Ta4FeGe3 in I4/mcm by DFT-r2SCAN → shortest Fe–Fe distance 2.48 Å, shortest Ge–Ge distance 2.48 Å, minimum Fe–Ge interatomic distance 2.56 Å, minimum Ta–Ge interatomic distance 2.67 Å
Sc6C2PSe3 in C2/m by DFT-r2SCAN → minimum Sc–C interatomic distance 2.32 Å, minimum Sc–P interatomic distance 2.56 Å, minimum Sc–Se interatomic distance 2.66 Å
La4SnBi2Te in I-4m2 by r2SCAN+rVV10 → minimum La–Sn interatomic distance 3.25 Å, minimum La–Bi interatomic distance 3.27 Å, minimum La–Te interatomic distance 3.29 Å
Er8CoGa3 in P63mc by DFT-r2SCAN → minimum Er–Co interatomic distance 2.64 Å, minimum Er–Ga interatomic distance 2.89 Å
La3RhIr in C2/m by DFT-r2SCAN → minimum La–Ir interatomic distance 2.83 Å, minimum La–Rh interatomic distance 2.86 Å
K2PaF6 in P-62m by DFT-r2SCAN → minimum Pa–F interatomic distance 2.27 Å, minimum K–F interatomic distance 2.59 Å
YNpBr6 in C2 by r2SCAN+rVV10 → minimum Y–Br interatomic distance 2.79 Å, minimum Np–Br interatomic distance 2.89 Å
KPuVBr6 in P-31c by r2SCAN+U+rVV10 → minimum V–Br interatomic distance 2.66 Å, minimum Pu–Br interatomic distance 2.88 Å, minimum K–Br interatomic distance 3.21 Å
Na2NpMoO6 in P21/c by DFT-r2SCAN → minimum Mo–O interatomic distance 1.92 Å, minimum Np–O interatomic distance 2.20 Å, minimum Na–O interatomic distance 2.37 Å
La3YP4 in P2/c by r2SCAN+rVV10 → minimum Y–P interatomic distance 2.91 Å, minimum La–P interatomic distance 2.97 Å
Cs2MnSnSe4 in Fddd by r2SCAN+rVV10 → minimum Sn–Se interatomic distance 2.53 Å, minimum Mn–Se interatomic distance 2.56 Å, minimum Cs–Se interatomic distance 3.71 Å
SrIn6Sn2 in P4/mmm by DFT-r2SCAN → shortest Sn–Sn distance 2.95 Å, minimum In–Sn interatomic distance 3.09 Å, shortest In–In distance 3.25 Å, minimum Sr–Sn interatomic distance 3.57 Å
MnCo2Pt8 in C2/m by DFT-r2SCAN → minimum Co–Pt interatomic distance 2.65 Å, minimum Mn–Pt interatomic distance 2.72 Å
Sc3AuIn2 in P4/mmm by DFT-r2SCAN → minimum Sc–Au interatomic distance 2.91 Å, minimum Sc–In interatomic distance 3.11 Å
CsKNaH3 in P21/m by DFT-r2SCAN → minimum Na–H interatomic distance 2.30 Å, minimum K–H interatomic distance 2.80 Å, minimum Cs–H interatomic distance 3.08 Å
Y2Rh5Ga2Bi in P4/mbm by DFT-r2SCAN → minimum Rh–Ga interatomic distance 2.47 Å, minimum Y–Ga interatomic distance 2.82 Å, minimum Rh–Bi interatomic distance 2.86 Å
Fr2MnF5 in P4/mmm by r2SCAN+U → minimum Mn–F interatomic distance 1.87 Å, minimum Fr–F interatomic distance 3.19 Å
Sn6PSe3S2 in C2/m by r2SCAN+rVV10 → minimum Sn–P interatomic distance 2.81 Å, minimum Sn–S interatomic distance 2.86 Å, minimum Sn–Se interatomic distance 2.90 Å
Sr2PdAl4Si3 in P-4m2 by DFT-r2SCAN → minimum Al–Si interatomic distance 2.53 Å, minimum Pd–Al interatomic distance 2.53 Å, minimum Sr–Al interatomic distance 3.35 Å
C30H20Cd3N14S12 in P-1 by r2SCAN+rVV10 → minimum N–H interatomic distance 1.04 Å, minimum C–H interatomic distance 1.08 Å, minimum C–N interatomic distance 1.17 Å, shortest C–C distance 1.37 Å, minimum C–S interatomic distance 1.63 Å, minimum Cd–N interatomic distance 2.24 Å
Ba2SrPt in Cmmm by r2SCAN+rVV10 → minimum Ba–Pt interatomic distance 3.05 Å, minimum Sr–Pt interatomic distance 3.07 Å
YbPd(CO3)2 in P-1 by DFT-r2SCAN → minimum C–O interatomic distance 1.26 Å, minimum Pd–O interatomic distance 2.15 Å, minimum Yb–O interatomic distance 2.25 Å
YbTcSi2O7 in C2 by DFT-r2SCAN → minimum Si–O interatomic distance 1.62 Å, minimum Tc–O interatomic distance 2.01 Å, minimum Yb–O interatomic distance 2.21 Å
Au5Zn4Ga in P4/mmm by DFT-r2SCAN → minimum Au–Zn interatomic distance 2.72 Å, minimum Au–Ga interatomic distance 2.82 Å
C8H5BrN4 in P21/c by r2SCAN+rVV10 → minimum C–H interatomic distance 1.08 Å, minimum C–N interatomic distance 1.33 Å, shortest C–C distance 1.39 Å, minimum C–Br interatomic distance 1.88 Å
PdPt7Bi2Sb2 in I4/mmm by DFT-r2SCAN → minimum Pt–Sb interatomic distance 2.60 Å, minimum Pt–Bi interatomic distance 2.79 Å, minimum Pd–Pt interatomic distance 2.81 Å
SrPb3Se4 in I4/mmm by r2SCAN+rVV10 → minimum Pb–Se interatomic distance 3.08 Å, minimum Sr–Se interatomic distance 3.08 Å
Cs3La2DyS6 in C2/m by r2SCAN+rVV10 → minimum Dy–S interatomic distance 2.78 Å, minimum La–S interatomic distance 2.90 Å, minimum Cs–S interatomic distance 3.47 Å
C6H9FO4 in P212121 by r2SCAN+rVV10 → minimum H–O interatomic distance 0.98 Å, minimum C–H interatomic distance 1.09 Å, minimum C–O interatomic distance 1.21 Å, minimum C–F interatomic distance 1.42 Å
Sr2Au5Si3 in Ibam by DFT-r2SCAN → minimum Au–Si interatomic distance 2.45 Å, minimum Sr–Au interatomic distance 3.26 Å
CaScMgIn in F-43m by DFT-r2SCAN → minimum Ca–Mg interatomic distance 3.20 Å, minimum Sc–In interatomic distance 3.20 Å, minimum Sc–Mg interatomic distance 3.20 Å
C8H8Cl2O4S in P-1 by r2SCAN+rVV10 → minimum H–O interatomic distance 1.01 Å, minimum C–H interatomic distance 1.09 Å, minimum C–O interatomic distance 1.19 Å, shortest C–C distance 1.51 Å, minimum C–Cl interatomic distance 1.75 Å, minimum C–S interatomic distance 1.81 Å